Q: What does r2SCAN give for NiAuCu2 (R3m, no. 160)?
A: The V/N is 13.1 Å³ per atom.